r2SCAN meta-GGA predicts that a Zn atom (bonded to 4 O; 2.80 Å from the defect) at interstitial H (charge -1; as H on metal; nearest metals In at 1.8 Å, Zn at 1.9 Å, In at 2.5 Å, In at 2.8 Å and Zn at 2.8 Å) in amorphous oxide of In and Zn in the atomic ratio 1:1 (remark: such values missed their lab check; a learned potential made the glass; usually not the lowest form at this charge) has a ⁶⁷Zn quadrupolar coupling constant C_Q of 11.2 MHz and a quadrupole asymmetry parameter η of 0.58.

r2SCAN meta-GGA gives Sc-substituted wurtzite AlN (27.1% cation-site substitution) ((0001) film, +1% biaxial strain, one Al35Sc13N48 SQS) (remark: not checked against measurements) a longitudinal acoustic velocity along c (open circuit) of 9.07 km s⁻¹.

HSE06-D3(BJ)//r2SCAN+rVV10 gives the etch step (*Ge)2(*GeCl)SiCl + HCl(g) → (*Ge)(*GeCl)SiCl2 + *GeH (HCl breaking the Si-Ge back bond) on (2×1) Si0.5Ge0.5(100) with one chlorine atom chemisorbed on each atom of the surface dimers (attack on the 2.38 Å bond of the Si with pre-reaction bonds to Cl (2.04 Å) and Ge (2.38, 2.39, 2.46 Å), in a cell of 1.22 nm²) (remark: its k-points omit Γ, so the gap may be too wide; one random arrangement of the alloy) a calculated HOMO–LUMO gap of the thin slab before the step, including surface states of 1.89 eV, a slab HOMO energy vs. vacuum before the reaction step of -6.60 eV, a LUMO level of the slab before the etch step (E_vac = 0) of -4.71 eV, a calculated gap between the highest occupied and lowest unoccupied levels of the thin slab at the TS, including surface states of 1.92 eV and a calculated post-reaction thin-slab bandgap (products adsorbed, surface states included) of 1.98 eV.

RPBE gives LiNbO3 [R3c] (LiNbO3-type, uniaxial compression along [2-1-10], other stress components relaxed) (remark: not checked against measurements) an ideal compressive strength σ_c (first local maximum in true stress) of 13.0 GPa and an engineering compressive strain at the ideal compressive strength of 10.4 %.

CCSD(T)//ωB97X-D3(BJ) gives gaseous SeH(OiPr) (name: hydrido(isopropoxo)selenium) (remark: not checked against measurements; the ion is at best metastable) an adiabatic ionization potential of 8.47 eV.

GGA-PBEsol predicts that tetragonal P42/nmc ZrO2 with Y substituting 6.25% of the cation sites and charge-compensating vacancies on 1.56% of the O sites (lattice-matched to the polar phase's (111) plane under -3% biaxial strain, own minimum-energy orientation, cation disorder from a single Zr30Y2O63 SQS) (remark: not checked against measurements; the tetragonal cell is distorted, and is tetragonal only on average) has an average high-frequency dielectric constant ε_∞ of 5.29.

optB88-vdW//rev-vdW-DF2 predicts that surface decomposition of CH4* to CH3* + H* on the Si termination of TiSi2(111) in the C54 phase (remark: not checked against measurements) has a ΔE_rxn (species adsorbed separately) of 0.22 eV.

r2SCAN-D4/SMD//B3LYP-D4 with 12 explicit outer waters predicts that the aqueous half-reaction [VOCl(OH)(H2O)2] + e⁻ ⇌ [VCl(OH)3(H2O)]⁻ (remark: the method's mean absolute error on like measurements is 0.30 V) has a standard redox potential (vs. SHE) of -0.36 V.

r2SCAN meta-GGA predicts that an In atom (bonded to 5 O; 3.62 Å from the defect) at an O vacancy holding one H (charge -1; as H on metal; the missing O was bonded to 1 In, 1 Ga and 2 Zn; nearest metals Zn at 2.0 Å, In at 2.1 Å, Zn at 2.3 Å, Ga at 2.4 Å and Zn at 2.9 Å) in amorphous In-Ga-Zn-O (In:Ga:Zn = 5:1:6) (remark: such values missed their lab check, which had only other elements; a learned potential made the glass; it may ionize in a larger cell; metals trap two of the electrons, and in HSE06 such forms are almost never as stable as charge +1) has a ¹¹⁵In C_Q of 87 MHz and a quadrupole asymmetry parameter η of 0.43.

r2SCAN+rVV10 predicts that Y-substituted wurtzite Al0.83Sc0.17N (8.33% cation-site substitution) (no applied stress, one SQS realization with cell contents Al36Sc8Y4N48) (remark: not checked against measurements) has an a-axis lattice parameter of 3.245 angstrom and a c lattice parameter of 5.033 angstrom.

r2SCAN meta-GGA gives BaNi2Si2 [Cmcm] (r2SCAN-relaxed structure, b < a < c) an areal ballistic conductance for transport normal to the (111) plane of 0.313 ×10¹⁵ S/m².

ωB97M-V//r2SCAN+rVV10 predicts that the etch step (*Si)2SiF2 + HF(g) + H2O(g) → (*Si)SiF3 + *SiH + H2O(g) (HF breaking the Si-Si back bond, with H2O as the proton's relay; once the site has reacted with 1 HF) on Si(100)-(2×1):H with one H on each dimer atom (simulation cell with a 1.18 nm² cross-section parallel to the surface) (remark: not checked against measurements) has a combined adsorption energy of the two reactant molecules before reaction (negative = exothermic) of -0.80 eV, a ΔE_rxn (separated reactants → separated products) of -1.32 eV, a reaction energy from the separated reactants to the adsorbed products, before desorption of -1.46 eV and an E_des(product) of 0.13 eV.